PET-OMat-S (machine-learned potential) gives Ti2MnRh2AuAlGa (space group I212121) a formation energy from the elements of -0.65 eV per atom. DFT-r2SCAN gives a (110)-oriented In2SbBi surface (space group I-42d) (7.0 Å slab) a mean nearest-neighbour (NN) spacing of 2.860 angstrom, a distance between the top and bottom atomic planes of the slab of 5.352 angstrom and a minimum distance between any two atoms of 2.830 angstrom.